- TiTaNb₂Co₈ (#160): TPSS (remark: doubtful: it includes the strain energy of another functional's geometry) heat of formation -0.21 eV atom⁻¹
- Fe₃Mn₄Pt (#139): LDA (remark: doubtful: a missing or small moment may come from starting with too little spin, or none) heat of formation -0.08 eV atom⁻¹
- GaAl₂P₃ (#36), Cmc21-type order, 56% pairs of dissimilar atoms: PBE+D3(BJ) (remark: doubtful: it includes the strain energy of another functional's geometry) heat of formation -0.51 eV atom⁻¹
- Ga₂AlN₂As (#156): PET-OMat-S (machine-learned potential) heat of formation -0.29 eV atom⁻¹